compound	case	functional	remark	adsorption energy for molecular (undissociated) adsorption, negative if favourable [eV]
amorphous SiO$_{2}$ film surface with an areal OH density of 4.1/nm²	MoOCl4 adsorbed on a full inhibitor layer of ethanol (bound by EtOH + OH* → C2H5O* + H2O; 3.4 per nm²), in-plane cell area 1.45 nm²	r2SCAN+rVV10	not checked against measurements; one patch of a glass that a learned potential made; the slab has a lower form	-0.65
amorphous Si$_{3}$N$_{4}$, surface groups: 4.3 NH$_{2}$/nm² + 4.3 NH/nm²	MoO2Cl2 adsorbed on a full inhibitor layer of benzoic acid (bound by PhCOOH + NH2* → C7H5O2* + NH3; 4.3 per nm²), in-plane cell area 1.16 nm²	HSE06-D3(BJ)//r2SCAN+rVV10	not checked against measurements; one patch of a glass that a learned potential made; the slab has a lower form	-0.50
bare TiN(100)	TiCl4 adsorbed on a full inhibitor layer of aniline (bound by aniline → C6H6N* + ½ H2; 4.5 per nm²), less one molecule per cell,, 1.78 nm² cell	rev-vdW-DF2//r2SCAN+rVV10	not checked against measurements	-2.37
bare Ru(0001)	tricarbonyl(trimethylenemethane)ruthenium adsorbed on a full inhibitor layer of 1-hexyne (bound by BuCCH → C6H9* + ½ H2; 6.3 per nm²), less one molecule per cell,, 1.57 nm² cell	r2SCAN+rVV10	not checked against measurements	-0.44
Si(100)-(2×1), with one H on each dimer atom, carrying the product of Si-H* + MoCl5 → Si-MoCl4* + HCl	H2 adsorbed, in-plane cell area 1.18 nm²	HSE06-D3(BJ)//r2SCAN+rVV10	not checked against measurements	-0.04
bare W(110) surface	(cyclopentadienyl)tris(dimethylamido)hafnium adsorbed on a full inhibitor layer of benzaldehyde (bound by benzaldehyde → C7H5O* + ½ H2; 2.0 per nm²), less one molecule per cell,, in-plane cell area 1.48 nm²	r2SCAN+rVV10	not checked against measurements	-2.37
amorphous HfO2 with 6.7 OH per nm²	tetrakis(dimethylamido)hafnium adsorbed on a full inhibitor layer of 1,3-dimethylimidazol-2-ylidene (bound by IMe + H* → C5H9N2*; 0.8 per nm²), 1.19 nm² cell	r2SCAN+rVV10	not checked against measurements; crowded by its periodic images; one patch of a glass that a learned potential made	-2.17
amorphous Al$_{2}$O$_{3}$ film surface with an areal OH density of 7.2/nm²	bis(dimethylamino)dimethylsilane adsorbed, in-plane cell area 1.11 nm²	rev-vdW-DF2//r2SCAN+rVV10	not checked against measurements; one patch of a glass that a learned potential made; the slab has a lower form	-1.26
bare Cu(111)	tricarbonyl(2,3-dimethylbutadiene)ruthenium adsorbed on a full inhibitor layer of pyridine (bound by pyridine → C5H4N* + ½ H2; 4.7 per nm²), 1.48 nm² cell	optB88-vdW//r2SCAN+rVV10	not checked against measurements	-0.65
bare Mo(110) surface	Mo(CO)6 adsorbed on a full inhibitor layer of CF3COOH (bound by CF3COOH → C2OF3* + O* + ½ H2; 3.9 per nm²), less one molecule per cell,, in-plane cell area 1.54 nm²	optB88-vdW//r2SCAN+rVV10	not checked against measurements	-0.88